DFT results

compound & symmetry & method & result \\
\hline
Nb$_8$AlCr$_3$Mo$_4$ & Pm-3m & MACE-MPA-0 (machine-learned potential) & G$_H$ 61.38 GPa; polycrystalline Young's modulus (Hill) 168.6 GPa; elastic stiffness coefficient c$_{11}$ 367.0 GPa; elastic stiffness coefficient c$_{12}$ 148.5 GPa; elastic stiffness coefficient c$_{44}$ 40.87 GPa; VRH Poisson's ratio 0.373 \\
Cu$_2$SnSeS$_2$ & Cc & DFT (PBEsol) & G$_H$ 26.46 GPa; polycrystalline Young's modulus (Hill) 70.89 GPa; VRH Poisson's ratio 0.339; longitudinal sound speed in the polycrystalline material 4.561 km/s; transverse acoustic velocity v$_T$ in polycrystalline form 2.249 km/s; θ$_D$ from the mean sound velocity 274.4 K \\
La$_4$Ir$_3$Cu & Pmm2 & PET-OMat-S (machine-learned potential) & G$_H$ 20.48 GPa; polycrystalline Young's modulus (Hill) 56.44 GPa; VRH Poisson's ratio 0.378; longitudinal sound speed in the polycrystalline material 3.208 km/s; transverse acoustic velocity v$_T$ in polycrystalline form 1.420 km/s; θ$_D$ from the mean sound velocity 164.4 K \\
HfGeN$_2$O & I4mm & DFT (PBEsol) & G$_H$ 33.15 GPa; polycrystalline Young's modulus (Hill) 92.58 GPa; elastic stiffness coefficient c$_{11}$ 168.9 GPa; elastic stiffness coefficient c$_{12}$ 162.1 GPa; elastic stiffness coefficient c$_{13}$ 96.82 GPa; elastic stiffness coefficient c$_{33}$ 300.7 GPa \\